First-principles data

Task: estimate the r2SCAN+D3(BJ)-ATM result for a Se-on-N substitution (site 6 of 6) in trigonal In<sub>2</sub>GaAl<sub>3</sub>N<sub>6</sub> (P3m1, #156) (substituted fraction x = 1/18) (remark: doubtful: it includes the strain energy of another functional's geometry).
Answer: substitution energy 2.4 eV

Task: estimate the SevenNet-l3i5 (machine-learned potential) result for rhombohedral PtTe (R-3m, #166) (remark: doubtful: it includes the strain energy of another functional's geometry).
Answer: formation energy -0.4 eV/atom

Task: estimate the GGA-PBE result for a neutral missing Ti atom in half-Heusler TiPtGe (periodic cell with 24 atoms).
Answer: calculated widest gap near the Fermi level 0.484 eV and calculated gap between filled and empty levels 0.000 eV

Q: What does MACE-MPA-0 (machine-learned potential) give for Cs2AgInBr5Cl (I4mm)?
A: The volume is 35 Å³/atom.

Q: What does r2SCAN+SOC give for a Ba-on-K substitution (next to 6 Cl) in rhombohedral K<sub>4</sub>Cl<sub>3</sub>Br (R-3m, #166) (biaxial ε<sub>∥</sub> = +1% in (0001) ({111} in cubic indices), 1/16 substitution) (remark: doubtful: it includes the strain energy of another functional's geometry)?
A: The substitution energy is 1.1 eV.

Task: estimate the LAK result for the (110) surface of chalcopyrite AgInSe2 (I-42d) (8.8 Å film).
Answer: electron affinity 4.4 eV

Task: estimate the PET-MAD-S 1.6 (machine-learned potential) result for tetragonal LaPt<sub>2</sub>Si<sub>2</sub> (P4/nmm, #129).
Answer: formation energy -1.2 eV/atom

Task: estimate the GGA-PBEsol result for orthorhombic ZrGe<sub>2</sub> (zirconium digermanide) (Cmcm, #63).
Answer: density of states within about 0.2 eV of the Fermi level 0.251 states/eV per atom